Simulation summary

When tetragonal AuNa2Ag (No. 119) is calculated with DFT-HSE06 (remark: doubtful: the cell and its end members may not have kept one structure), the energy of mixing from AuAg3 and AuNa3 in the I4/mmm structure is -25.57 meV/atom. When Au2NaAg5 (Cmmm) is calculated with PET-MAD-S 1.6 (machine-learned potential) (remark: doubtful: the cell and its end members may not have kept one structure), the energy of mixing from AuAg3 and AuNa3 in the I4/mmm structure is -15.03 meV/atom.